Simulation summary

r2SCAN meta-GGA predicts that a neutral Mo interstitial in Mo2VReTe8 in Imm2 (24-atom cell) (remark: doubtful: the moment doesn't fit the electron count, so bands are partly filled on this k-mesh) has a net spin moment of the cell of 1 μB and a largest spin moment on one atom of 1.488 μB.